{"compound": "amorphous Si64Ge36 oxide", "method": "r²SCAN", "remark": "a learned potential made the glass", "static dielectric constant": 4.39}
{"compound": "amorphous Ti80Hf13Ta7 oxide", "method": "r²SCAN", "remark": "a learned potential made the glass", "static dielectric constant": 29.2}